First-principles data

## film of P6_3mc MoN (10-11) on Fddd TiSi2 (111)
r2SCAN+rVV10 results
ideal work of separation: 2.76 J m⁻²
shortest nearest-neighbor distance across the interface: 1.76 Å
contact potential difference Φ(MoN) − Φ(TiSi2): -0.701 eV

## Fm-3m KF(100) on P4/mbm RbAlF4(001)
r2SCAN+rVV10 with HSE06 band edges results
valence-band offset (KF minus RbAlF4): 0.335 eV
conduction-band offset (KF minus RbAlF4): -0.924 eV

## film of C2/m CuAl (10-1) on P6_3mc AlN (10-10)
r2SCAN+rVV10 results
shortest nearest-neighbor distance across the interface: 1.86 Å
dipole potential step across the interface: 0.424 eV

## Na3CuTa4O12 (space group Pm)
r2SCAN meta-GGA results
magnetization M: 0.00 μB/atom